amorphous form of InGaZnO₄, O atom (bonded to 2 In and 1 Ga; 3.48 Å from the defect) at an O vacancy holding one H (charge +1; as H on metal; the missing O was bonded to 3 In and 1 Zn; nearest metals Zn at 1.9 Å, In at 2.0 Å, In at 2.4 Å, In at 2.4 Å and Ga at 3.5 Å) / DFT (r2SCAN) (remark: not checked against measurements; a learned potential made the glass; without the cell's charged background, about 0.2 eV higher per unit of positive charge; with the core hole its sign may differ) / initial-state contribution to the O 1s binding energy shift from the average over O atoms in the defect-free film: 0.07 eV / initial-state oxygen 1s core-electron binding energy minus that of the same atom without the defect: 0.17 eV